DFT results

Compound, Space group, Case, Functional, Total net spin on indium atoms [electrons], Total net spin on magnesium atoms [electrons], Total net spin on oxygen atoms [electrons]
bixbyite In2O3, "Ia-3, cubic", "defect pair of magnesium substituting for indium and a missing oxygen atom, S = 1/2 center of charge +2 and roughly C1 symmetry, on the In site coordinated by 6 O at 2.19 Å on average", DD-PBE0 on HSE06 geometries, -0.02, -0.01, 1.03